Calculated properties

| Crystal | Symmetry | Method | Calculated energy gap [eV] |
|---|---|---|---|
| InSiSe | R-3m | r²SCAN+rVV10 | 1.16 |